First-principles data

PBEsol predicts that Sc₃IrZn₂ in P4/mmm has a volume per atom of 17 Å3/atom.
r2SCAN+rVV10 predicts that SnPtS₄ in P3̄m1 (remark: doubtful: it includes the strain energy of another functional's geometry) has a formation enthalpy of -0.5 eV per atom.